{"formula": "reaction step from RuF5* and BH2* to RuF4* and BH2F* on the Ru(0001) facet", "xc": "harmonic transition-state theory on RPBE//rev-vdW-DF2", "remark": "further bonds break past the saddle", "log10 of the forward rate constant in site⁻¹ s⁻¹ at 200 °C and unit coverages": 7.6, "log10 of the forward rate constant in site⁻¹ s⁻¹ at 300 °C and unit coverages": 8.5, "log10 of the forward rate constant in site⁻¹ s⁻¹ at 400 °C and unit coverages": 9.1}
{"formula": "the gas-phase dissociative electron attachment e⁻ + SiF3(NEt2) → SiF3⁻ + NEt2", "xc": "ωB97M-V//ωB97X-D3(BJ)", "remark": "not checked against measurements", "0 K thermochemical limit for the reaction [eV]": 2.02}
{"formula": "monoclinic (P21/c) Hf0.5Zr0.5O2 with Al on 12.5% of the cation sites, Ti on 6.25% of the cation sites and compensating vacancies on 3.12% of the O sites", "case": "stress-free, one quasi-random Hf13Zr13Al4Ti2O62 cell", "xc": "r²SCAN", "average low-frequency dielectric constant at constant strain": 19.0, "lowest principal low-frequency permittivity at constant strain, electronic plus ionic": 16.2, "intermediate principal value of the clamped static dielectric tensor": 19.4, "greatest principal value of the static relative permittivity tensor at zero strain change": 21.3}
{"formula": "Sc:AlN (layered hexagonal, held planar, 25 cat.% Sc, full dopant columns along [0001])", "case": "stress-free, Al36Sc12N48 cell", "xc": "r²SCAN", "a-axis lattice parameter [Å]": 3.388, "c-axis length [Å]": 4.290}
{"formula": "Nb(C2H5)F4···Al(C2H5)2F product complex formed by gas-phase ligand exchange between NbF5 and Al(C2H5)3", "case": "singlet", "xc": "ωB97X-D3(BJ)", "Nb–F distance (bond broken in the reaction) [Å]": 2.14, "MBO(Nb–F) for the bond broken during the reaction": 0.36, "Al–C distance (bond broken in the reaction) [Å]": 4.36, "MBO(Al–C) for the bond broken during the reaction": 0.00, "Nb-C bond distance (bond that forms during the reaction) [Å]": 2.11, "niobium-carbon bond order from Mayer analysis for the bond that the reaction forms": 1.14}
{"formula": "a-InGaZnO (In:Ga:Zn = 2:1:2)", "case": "H atom (neighbours Zn at 1.70 Å (which has 4 O); nearest O at 2.32 and 2.50 Å) with the most spin in its sphere at interstitial H (charge 0; as H on metal; nearest metals Zn at 1.7 Å, Zn at 2.8 Å, Ga at 2.9 Å, In at 3.2 Å and In at 3.3 Å)", "xc": "HSE06 on r2SCAN geometries", "remark": "a learned potential made the glass; the structure isn't a minimum in HSE06; this form is never the stable one in HSE06", "¹H isotropic hyperfine coupling constant [MHz]": 1060, "smallest-magnitude principal value of the ¹H hyperfine tensor [MHz]": 1059, "principal ¹H hyperfine coupling constant of intermediate magnitude [MHz]": 1060, "principal ¹H hyperfine coupling constant of greatest magnitude [MHz]": 1062}
{"formula": "polar orthorhombic (Pca21) HfO2", "case": "(101) film at -3% biaxial strain", "xc": "r²SCAN", "remark": "not checked against measurements", "a-axis lattice parameter [Å]": 5.246, "unit-cell edge b [Å]": 4.879, "c-axis length [Å]": 5.055}
{"formula": "amorphous HfO2 capacitor with W(110) electrodes and 6.2 excess O atoms per nm²", "case": "mean line of the regular W atoms inside the electrode in a stack", "xc": "PBEsol ΔSCF on r2SCAN geometries", "remark": "one small model of the interface; the stack has a lower, rebuilt form", "tungsten 4f7/2 photoelectron binding energy Eb below the Fermi level, calibrated to one experimental reference line [eV]": 31.13}
{"formula": "CaTiO3 (perovskite, 8 f.u.) with Nb-for-Ti substitution (×2) and Ca vacancy (×1)", "case": "lowest arrangement found, stress-free, space group P1, pseudocubic axes a ≤ b ≤ c, single domain at 0 K and fixed strain", "xc": "LDA", "remark": "the same calculation in r2SCAN+rVV10 missed its lab check; the cell is polar, so this may be a frozen ferroelectric's response; r2SCAN+rVV10 overestimates undoped CaTiO3's permittivity", "mean static dielectric constant ε0": 101, "static relative permittivity along the a axis": 106, "b-axis static dielectric constant": 119, "zero-frequency relative permittivity for E ∥ c": 78.6}
{"formula": "amorphous InGaZnO4 (cooled at 3 K/ps)", "case": "O atom (bonded to 2 Ga and 1 Zn; to 1 In, 2 Ga and 1 Zn without the defect; 2.56 Å from the defect) at an O vacancy (charge +2; the missing O was bonded to 1 Ga and 2 Zn; nearest metals Ga at 2.0 Å, Zn at 2.1 Å, Zn at 2.7 Å, Ga at 3.1 Å and Ga at 3.1 Å)", "xc": "r²SCAN", "remark": "such values missed their lab check; a learned potential made the glass; the structure isn't a minimum in HSE06; includes a lasting rearrangement of the glass", "NQCC C_Q for ¹⁷O [MHz]": 6.09, "electric-field-gradient (EFG) asymmetry η": 0.37}
{"formula": "bare W(110)", "case": "reaction Hf(NMe2)4 → Hf(NMe2)3* + NMe2* (Hf(NMe2)4 = tetrakis(dimethylamido)hafnium) at a full inhibitor layer of isopropanol (bound by iPrOH → C3H7O* + ½ H2; 4.0 per nm²), less one molecule per cell,, 1.48 nm² cell, gas at 10 Pa", "xc": "transition-state theory on rev-vdW-DF2//r2SCAN+rVV10", "remark": "not checked against measurements; the inhibitors move aside, over an unknown barrier; with estimated vibrations", "log10 of the rate constant from the adsorbed state in s⁻¹ at 250 °C": -8.5}
{"formula": "gaseous GeOBr2", "case": "name: dibromooxogermanium", "xc": "ωB97M-V//ωB97X-D3(BJ)", "O 2p character of the vertically ionized orbital [%]": 86, "Br 4p character of the vertically ionized orbital [%]": 11, "rms radius of the hole orbital for vertical ionization [Å]": 1.4}
{"formula": "CH3CH2CH2CH2 on the N/Ti-terminated (100) surface of TiN", "xc": "rev-vdW-DF2", "net Bader charge of the adsorbate [e]": -0.54, "ΔΦ upon adsorption (1 adsorbate per 1.07 nm²) [eV]": 0.22, "highest harmonic wavenumber of the adsorbate [cm⁻¹]": 3005}
{"formula": "oxidation of the Si–Ge bond in the SiGe cluster model SiHF2-GeH3 by H2O2 in aqueous solution", "case": "3 further explicit waters, etchant at 1 mol/L, multistep oxidation", "xc": "ωB97M-V/C-PCM//B3LYP-D4", "remark": "this method missed its lab check; ωB97M-V's barriers for Ge and SiGe are far above those from measured etch rates", "largest free energy barrier at 25 °C measured from the reactants or any preceding minimum [kJ/mol]": 67.7, "log10(k_Eyring/s⁻¹) per bond at 25 °C with 1 mol/L etchant": 0.9}
{"formula": "α-cristobalite SiO2(101) with a surface NH2 density of 4.9 nm⁻²", "case": "band of the umbrella of CH3 bonded to N (3 modes per cell) at the reacting site after the step N-H* + Hf(NEtMe)4 → N-Hf(NEtMe)3* + HNEtMe, 1.6 nm² cell", "xc": "rev-vdW-DF2", "remark": "such values missed their lab check in r2SCAN+rVV10; one of several forms of this termination; the product may have lower forms", "intensity-weighted average harmonic wavenumber [cm⁻¹]": 1396}
{"formula": "clean monoclinic WO3(001)", "case": "ordered monolayer of the phosphonic acid C12H24F3O3P (R-PO(OH)2 → RPO3H* + H*, R = 12,12,12-trifluorododecyl, H* on a surface anion), 3.69 molecules per nm², 2 per cell", "xc": "rev-vdW-DF2", "remark": "protons moved, so the layer isn't quite the equation's product", "number of gauche defects in the chains [per cell]": 0, "average number of bonds to the surface [per molecule]": 1, "mean bond length between adsorbate O and surface W [Å]": 2.18}
{"formula": "interstitial H near the interface of SiO2 on the polar faces of 4H-SiC", "case": "1.5 Å into the amorphous SiO2 from interface 2, the C face, (000-1), of 4H-SiC against SiO2, bonded to 2 O at charge +1, bonded to 1 O at charge -1, Fermi level at the VBM of 4H-SiC, against H2 molecules", "xc": "r²SCAN", "remark": "one site in one model; the H stays a proton, with its electrons on the stack's own atoms; not checked against measurements", "defect formation energy in charge state 0 [eV]": 1.02}
{"formula": "the gas-phase dissociative ionization e⁻ + InMe2(dmae) → InMe2⁺ + dmae + 2 e⁻", "case": "dmae: 2-dimethylaminoethoxo", "xc": "PBE0-D3(BJ)//ωB97X-D3(BJ)", "remark": "not checked against measurements", "0 K thermochemical limit for the reaction [eV]": 9.57}
{"formula": "solid C20H28N8Si (SMILES Cc1cc(C)n([Si](n2nc(C)cc2C)(n2nc(C)cc2C)n2nc(C)cc2C)n1)", "case": "molecular crystal, space group P-1, 4 formula units per primitive cell", "xc": "r2SCAN-D4//rev-vdW-DF2", "remark": "the same calculation in rev-vdW-DF2 missed its lab check on differences between like compounds", "energy of sublimation in the static-lattice approximation [kJ/mol]": 138.3, "heat of sublimation at 298 K (approximated as static energy − 2RT) [kJ/mol]": 133.3, "static sublimation energy (D4 dispersion term only) [kJ/mol]": 94.4}
{"formula": "a free-standing (-201) film of 6 cation layers cut from β (C2/m) Ga2O3", "case": "indexed on a 12.2 × 3.0 × 5.8 Å cell, 2×1 cell, with 2 × (O replaced by 2 F) on each face per 45 Å² cell", "xc": "r2SCAN+rVV10", "remark": "not checked against measurements", "mean bond distance from surface F to its 2 nearest-neighbor cations [Å]": 1.99, "avg. Bader charge of surface F (CN = 2) [e]": -0.74, "mean bond distance from surface F to its 3 nearest-neighbor cations [Å]": 2.08, "avg. Bader charge of surface F (CN = 3) [e]": -0.77, "mean bond distance from surface O to its 3 nearest-neighbor cations [Å]": 1.90, "avg. Bader charge of surface O (CN = 3) [e]": -1.28}
{"formula": "free-standing fluorite (Fm-3m) CeO2(100) slab with 6 cation layers", "case": "with 4 H2O taken up on each face per 29 Å² cell", "xc": "r2SCAN on r2SCAN+rVV10 geometries", "remark": "not checked against measurements", "energy relative to the bulk cubic (fluorite, Fm-3m) phase and free H2O at 0 K [meV per cation]": -227.5}
{"formula": "breakdown of CH3NC already adsorbed on Al-terminated RuAl(100) into CH3N* and adsorbed C", "xc": "optB88-vdW//rev-vdW-DF2", "remark": "not checked against measurements", "reaction energy at infinite separation of the adsorbed species [eV]": 0.40}
{"formula": "aqueous conversion of [Zr(C2H4NO2)(OH)3(H2O)] (distorted octahedral, singlet, ligand bound by 1 O on N and 1 carbonyl O, protonated at amide N) to [Zr(C2H4NO2)(OH)3] (trigonal bipyramidal, singlet, ligand bound by 1 O on N and 1 carbonyl O, protonated at amide N)", "case": "balanced by liquid water; ligand, in any protonation state: acetohydroxamate", "xc": "ωB97M-V/SMD//B3LYP-D4 with no outer waters", "remark": "not checked against measurements", "standard Gibbs energy difference (products − reactants) at 25 °C [kJ/mol]": 15.9}
{"formula": "a-InGaZnO (In:Ga:Zn = 2:1:1)", "case": "In atom (bonded to 5 O; 2.70 Å from the defect) at interstitial H (charge +1; as a hydroxyl; nearest metals Zn at 2.5 Å, In at 2.6 Å, In at 2.7 Å, In at 2.9 Å and In at 3.2 Å)", "xc": "HSE06 on r2SCAN geometries", "remark": "such values missed their lab check, which had only other elements; a learned potential made the glass", "¹¹⁵In quadrupole coupling C_Q (eQV_zz/h) [MHz]": 255}